DFT results

According to PBEsol ΔSCF on r2SCAN geometries, Al on Zr's site next to Y on Zr's site in monoclinic ZrO2 [P21/c] (charge -2, atom: Y with 7 O at 2.17 to 2.43 Å, part of the defect) (remark: such values missed their lab check, which had only other elements) has an Y 3d XPS chemical shift vs. Y on the Zr site (q = -1) of 0.08 eV.